Simulation summary

Q: What does r²SCAN give for InAl5As6 (P-31m) (-3% strain along the [1-100] axis, no transverse cell relaxation)?
A: The D(E) averaged from about 0.4 eV below to about 0.4 eV above EF is 0.252 states/eV per atom, the E(ε) − E(0) is 7.945 meV per atom and the uniaxial stress (+ tensile, − compressive) is -4.528 GPa.